Calculations on a Ga atom (neighbours O at 1.81, 1.87 and 1.88 Å; H at 1.62 Å; nearest metal Zn at 2.83 Å; 1.62 Å from the defect) at an O vacancy holding one H (charge 0; as H on metal; the missing O was bonded to 2 In and 1 Ga; nearest metals Ga at 1.7 Å, In at 2.3 Å, In at 3.3 Å, Ga at 3.5 Å and Zn at 3.7 Å) in InGaZnO4 (amorphous, quench rate = 270 K/ps) with HSE06 on r2SCAN geometries (remark: a learned potential made the glass; this form is never the stable one in HSE06) yield a s-orbital spin population in the atom's PAW sphere of 0.003 electrons, a p spin population ρp inside the atom's PAW sphere of 0.004 electrons and a d-orbital spin population in the atom's PAW sphere of 0.001 electrons.

Calculations on a Ga atom (neighbours O at 1.80, 1.81, 1.85 and 1.85 Å; nearest metal Ga at 3.02 Å; 4.53 Å from the defect) at an O vacancy (charge +1; the missing O was bonded to 3 Ga; nearest metals Ga at 1.7 Å, Ga at 1.9 Å, Ga at 2.4 Å, Ga at 3.3 Å and Ga at 3.6 Å) in Ga2O3 in the amorphous state with HSE06 on r2SCAN geometries (remark: a learned potential made the glass; this form is never the stable one in HSE06) yield a s-orbital spin population in the atom's PAW sphere of 0.004 electrons, a p spin population ρp inside the atom's PAW sphere of 0.004 electrons and a d-orbital spin population in the atom's PAW sphere of 0.001 electrons.

Calculations on an H atom (neighbours Zn at 1.76 Å (which has 4 O); nearest O at 2.31 and 2.54 Å) with the most spin in its sphere at interstitial H (charge 0; as H on metal; nearest metals Zn at 1.8 Å, Zn at 2.4 Å, Zn at 2.4 Å, Zn at 2.7 Å and Zn at 3.1 Å) in amorphous InGaZnO_x (In/Ga/Zn molar ratio 1/1/2) with r2SCAN meta-GGA (remark: a learned potential made the glass; this form is never the stable one in HSE06) yield a s-orbital spin population in the atom's PAW sphere of 0.247 electrons.

With r2SCAN meta-GGA, we obtain for an H atom (neighbours Zn at 1.82 Å (which has 3 O), Zn at 1.98 Å (4 O); nearest O at 2.49 and 2.70 Å) with the most spin in its sphere at an O vacancy holding two H (charge +1; as two H on metals; the missing O was bonded to 1 In and 3 Zn; nearest metals Zn at 2.0 Å, Zn at 2.1 Å, In at 2.2 Å, Zn at 2.8 Å and Zn at 3.3 Å) in amorphous InGaZnO_x (In/Ga/Zn molar ratio 3/1/1) (remark: a learned potential made the glass; the structure isn't a minimum in HSE06; this form is never the stable one in HSE06) a s-orbital spin population in the atom's PAW sphere of 0.152 electrons.

With HSE06 on r2SCAN geometries, we obtain for a Zn atom (neighbours O at 1.95, 1.98 and 2.04 Å; H at 1.69 Å; nearest metal Zn at 2.74 Å; 1.69 Å from the defect) at interstitial H (charge 0; as H on metal; nearest metals Zn at 1.7 Å, Zn at 1.7 Å, Ga at 2.9 Å, Zn at 3.0 Å and Zn at 3.1 Å) in amorphous Ga-Zn oxide (Ga:Zn = 1:5) (remark: a learned potential made the glass; the structure isn't a minimum in HSE06; this form is never the stable one in HSE06) a s-orbital spin population in the atom's PAW sphere of 0.003 electrons, a p spin population ρp inside the atom's PAW sphere of 0.028 electrons and a d-orbital spin population in the atom's PAW sphere of 0.028 electrons.

Calculations on a Ga atom (neighbours O at 1.80, 1.80 and 1.81 Å; nearest metal Zn at 2.99 Å; 1.82 Å from the defect) at an O vacancy (charge +1; the missing O was bonded to 2 In, 1 Ga and 1 Zn; nearest metals In at 1.7 Å, Ga at 1.8 Å, Zn at 2.6 Å, In at 2.6 Å and Ga at 3.7 Å) in amorphous InGaZnO_x (In/Ga/Zn molar ratio 1/3/2) with r2SCAN meta-GGA (remark: a learned potential made the glass; this form is never the stable one in HSE06) yield a s-orbital spin population in the atom's PAW sphere of 0.012 electrons, a p spin population ρp inside the atom's PAW sphere of 0.037 electrons and a d-orbital spin population in the atom's PAW sphere of 0.015 electrons.

Calculations on a Ga atom (neighbours O at 1.82, 1.85, 1.86 and 1.89 Å; nearest metal Ga at 3.03 Å; 4.31 Å from the defect) at an O vacancy (charge +1; the missing O was bonded to 2 Ga and 1 Zn; nearest metals Zn at 1.6 Å, Ga at 1.7 Å, Ga at 3.1 Å, Ga at 3.3 Å and Ga at 3.3 Å) in amorphous oxide of Ga and Zn in the atomic ratio 2:1 with LAK on r2SCAN geometries (remark: a learned potential made the glass; this form is never the stable one in HSE06) yield a s-orbital spin population in the atom's PAW sphere of 0.006 electrons, a p spin population ρp inside the atom's PAW sphere of 0.005 electrons and a d-orbital spin population in the atom's PAW sphere of 0.001 electrons.

Calculations on a Ga atom (neighbours O at 1.83, 1.83 and 1.86 Å; nearest metal Ga at 2.83 Å; 4.89 Å from the defect) with the most spin in its sphere at an O vacancy holding one H (charge 0; as H on metal; the missing O was bonded to 2 Ga and 1 Zn; nearest metals Zn at 1.9 Å, Ga at 1.9 Å, Ga at 2.3 Å, Zn at 3.3 Å and Ga at 3.3 Å) in amorphous oxide of Ga and Zn in the atomic ratio 1:1 with LAK on r2SCAN geometries (remark: a learned potential made the glass; this form is never the stable one in HSE06) yield a s-orbital spin population in the atom's PAW sphere of 0.055 electrons, a p spin population ρp inside the atom's PAW sphere of 0.091 electrons and a d-orbital spin population in the atom's PAW sphere of 0.012 electrons.

With LAK on r2SCAN geometries, we obtain for an O atom (neighbours Zn at 1.94 Å (which has 4 O), In at 2.05 Å (4 O), In at 2.15 Å (6 O), Zn at 2.42 Å (5 O); 2.96 Å from the defect) at an O vacancy (charge +1; the missing O was bonded to 3 In; nearest metals In at 2.2 Å, In at 2.2 Å, In at 2.4 Å, Zn at 3.2 Å and Zn at 3.4 Å) in amorphous oxide of In and Zn in the atomic ratio 1:1 (remark: a learned potential made the glass; it may ionize in a larger cell; this form is never the stable one in HSE06) a s-orbital spin population in the atom's PAW sphere of 0.006 electrons and a p spin population ρp inside the atom's PAW sphere of 0.052 electrons.

With r2SCAN meta-GGA, we obtain for an In atom (neighbours O at 2.11, 2.19, 2.22, 2.23, 2.24 and 2.35 Å; nearest metal Ga at 3.00 Å; 6.24 Å from the defect) at an O vacancy holding one H (charge 0; as H on metal; the missing O was bonded to 3 In and 1 Zn; nearest metals In at 2.0 Å, In at 2.1 Å, Zn at 2.4 Å, Zn at 3.2 Å and Zn at 3.2 Å) in amorphous InGaZnO_x (In/Ga/Zn molar ratio 2/1/3) (remark: a learned potential made the glass; it may ionize in a larger cell; this form is never the stable one in HSE06) a s-orbital spin population in the atom's PAW sphere of 0.002 electrons, a p spin population ρp inside the atom's PAW sphere of 0.000 electrons and a d-orbital spin population in the atom's PAW sphere of 0.000 electrons.

With r2SCAN meta-GGA, we obtain for an In atom (neighbours O at 2.07, 2.07, 2.10 and 2.16 Å; nearest metal In at 3.09 Å; 2.15 Å from the defect) at an O vacancy (charge +1; the missing O was bonded to 2 In and 1 Zn; nearest metals In at 2.0 Å, Zn at 2.1 Å, In at 2.2 Å, Ga at 3.5 Å and In at 3.5 Å) in amorphous In-Ga-Zn oxide (In:Ga:Zn = 4:2:3) (remark: a learned potential made the glass; it may ionize in a larger cell; this form is never the stable one in HSE06) a s-orbital spin population in the atom's PAW sphere of 0.035 electrons, a p spin population ρp inside the atom's PAW sphere of 0.018 electrons and a d-orbital spin population in the atom's PAW sphere of 0.006 electrons.

With HSE06 on r2SCAN geometries, we obtain for an O atom (neighbours Zn at 1.96 Å (which has 4 O), Zn at 1.99 Å (5 O), Zn at 2.00 Å (4 O), In at 2.34 Å (6 O); 3.44 Å from the defect) at an O vacancy (charge +1; the missing O was bonded to 2 In and 2 Zn; nearest metals Zn at 1.8 Å, Zn at 2.3 Å, In at 2.4 Å, In at 2.6 Å and Zn at 2.8 Å) in amorphous oxide of In and Zn in the atomic ratio 1:3 (remark: a learned potential made the glass; it may ionize in a larger cell; this form is never the stable one in HSE06) a s-orbital spin population in the atom's PAW sphere of 0.006 electrons and a p spin population ρp inside the atom's PAW sphere of 0.040 electrons.

Calculations on an O atom (neighbours Ga at 1.83 Å (which has 5 O), Zn at 1.88 Å (4 O), In at 2.12 Å (6 O); 2.44 Å from the defect) at interstitial H (charge 0; as H on metal; nearest metals Zn at 1.7 Å, Zn at 2.0 Å, In at 3.1 Å, Ga at 3.1 Å and Zn at 3.3 Å) in amorphous InGaZnO_x (In/Ga/Zn molar ratio 2/1/2) with LAK on r2SCAN geometries (remark: a learned potential made the glass; the structure isn't a minimum in HSE06; this form is never the stable one in HSE06) yield a s-orbital spin population in the atom's PAW sphere of 0.006 electrons and a p spin population ρp inside the atom's PAW sphere of 0.154 electrons.

Calculations on an In atom (neighbours O at 2.07, 2.10, 2.11, 2.12 and 2.39 Å; nearest metal Ga at 3.08 Å; 6.15 Å from the defect) at an O vacancy holding one H (charge 0; as H on metal; the missing O was bonded to 3 Ga; nearest metals Ga at 1.8 Å, Ga at 2.0 Å, Ga at 2.7 Å, Ga at 3.1 Å and Ga at 3.4 Å) in amorphous oxide of In and Ga in the atomic ratio 1:5 with r2SCAN meta-GGA (remark: a learned potential made the glass; this form is never the stable one in HSE06) yield a s-orbital spin population in the atom's PAW sphere of 0.006 electrons, a p spin population ρp inside the atom's PAW sphere of 0.000 electrons and a d-orbital spin population in the atom's PAW sphere of 0.001 electrons.

Calculations on an In atom (neighbours O at 2.08, 2.13, 2.16, 2.19 and 2.19 Å; nearest metal Zn at 3.12 Å; 4.81 Å from the defect) at an O vacancy (charge +1; the missing O was bonded to 1 In and 2 Ga; nearest metals Ga at 1.8 Å, In at 2.0 Å, Ga at 2.2 Å, Zn at 3.4 Å and In at 3.6 Å) in amorphous InGaZnO_x (In/Ga/Zn molar ratio 2/1/1) with LAK on r2SCAN geometries (remark: a learned potential made the glass; this form is never the stable one in HSE06) yield a s-orbital spin population in the atom's PAW sphere of 0.004 electrons, a p spin population ρp inside the atom's PAW sphere of 0.002 electrons and a d-orbital spin population in the atom's PAW sphere of 0.000 electrons.

With HSE06 on r2SCAN geometries, we obtain for an O atom (neighbours Zn at 2.00 Å (which has 4 O), In at 2.12 Å (4 O), In at 2.16 Å (5 O), In at 2.32 Å (5 O); 3.01 Å from the defect) at an O vacancy (charge +1; the missing O was bonded to 3 In and 1 Zn; nearest metals In at 2.2 Å, In at 2.3 Å, Zn at 2.6 Å, In at 2.6 Å and Ga at 3.3 Å) in amorphous InGaZnO_x (In/Ga/Zn molar ratio 4/1/1) (remark: a learned potential made the glass; it may ionize in a larger cell; this form is never the stable one in HSE06) a s-orbital spin population in the atom's PAW sphere of 0.014 electrons and a p spin population ρp inside the atom's PAW sphere of 0.050 electrons.

With LAK on r2SCAN geometries, we obtain for a Zn atom (neighbours O at 1.86, 1.95 and 1.98 Å; H at 1.75 Å; nearest metal Zn at 2.60 Å; 1.75 Å from the defect) at an O vacancy holding one H (charge 0; as H on metal; the missing O was bonded to 2 In and 2 Zn; nearest metals Zn at 1.9 Å, Zn at 2.1 Å, In at 2.1 Å, In at 2.3 Å and In at 3.7 Å) in amorphous InGaZnO_x (In/Ga/Zn molar ratio 5/1/6) (remark: a learned potential made the glass; this form is never the stable one in HSE06) a s-orbital spin population in the atom's PAW sphere of 0.002 electrons, a p spin population ρp inside the atom's PAW sphere of 0.019 electrons and a d-orbital spin population in the atom's PAW sphere of 0.022 electrons.

With HSE06 on r2SCAN geometries, we obtain for a Zn atom (neighbours O at 1.92, 1.99, 2.02 and 2.04 Å; H at 1.74 Å; nearest metal Zn at 2.82 Å; 1.74 Å from the defect) at interstitial H (charge 0; as H on metal; nearest metals Zn at 1.7 Å, Zn at 1.8 Å, Zn at 1.9 Å, Zn at 2.8 Å and Zn at 3.5 Å) in amorphous oxide of Ga and Zn in the atomic ratio 1:2 (remark: a learned potential made the glass; the structure isn't a minimum in HSE06; this form is never the stable one in HSE06) a s-orbital spin population in the atom's PAW sphere of -0.010 electrons, a p spin population ρp inside the atom's PAW sphere of -0.007 electrons and a d-orbital spin population in the atom's PAW sphere of 0.052 electrons.

Calculations on an O atom (neighbours In at 2.12 Å (which has 5 O), In at 2.14 Å (5 O), Zn at 2.14 Å (5 O), In at 2.23 Å (6 O); 3.18 Å from the defect) at an O vacancy (charge +1; the missing O was bonded to 1 In, 2 Ga and 1 Zn; nearest metals Ga at 1.8 Å, In at 1.9 Å, Ga at 2.5 Å, Zn at 2.6 Å and Ga at 3.8 Å) in amorphous InGaZnO_x (In/Ga/Zn molar ratio 1/2/1) with HSE06 on r2SCAN geometries (remark: a learned potential made the glass; this form is never the stable one in HSE06) yield a s-orbital spin population in the atom's PAW sphere of 0.003 electrons and a p spin population ρp inside the atom's PAW sphere of 0.047 electrons.

Calculations on a Zn atom (neighbours O at 1.93, 1.94, 2.07 and 2.08 Å; H at 1.79 Å; nearest metal Zn at 2.99 Å; 1.79 Å from the defect) at interstitial H (charge 0; as H on metal; nearest metals Zn at 1.8 Å, Zn at 2.0 Å, In at 2.2 Å, Zn at 3.1 Å and Zn at 3.1 Å) in amorphous oxide of In and Zn in the atomic ratio 1:2 with r2SCAN meta-GGA (remark: a learned potential made the glass; the structure isn't a minimum in HSE06; this form is never the stable one in HSE06) yield a s-orbital spin population in the atom's PAW sphere of -0.012 electrons, a p spin population ρp inside the atom's PAW sphere of -0.002 electrons and a d-orbital spin population in the atom's PAW sphere of 0.074 electrons.

Calculations on an O atom (neighbours Zn at 1.93 Å (which has 4 O), Zn at 2.01 Å (4 O), In at 2.19 Å (6 O), In at 2.34 Å (6 O); 2.45 Å from the defect) at interstitial H (charge 0; as H on metal; nearest metals Zn at 1.7 Å, Zn at 2.4 Å, In at 2.8 Å, In at 3.1 Å and Zn at 3.2 Å) in amorphous oxide of In and Zn in the atomic ratio 2:1 with HSE06 on r2SCAN geometries (remark: a learned potential made the glass; the structure isn't a minimum in HSE06; this form is never the stable one in HSE06) yield a s-orbital spin population in the atom's PAW sphere of 0.005 electrons and a p spin population ρp inside the atom's PAW sphere of 0.067 electrons.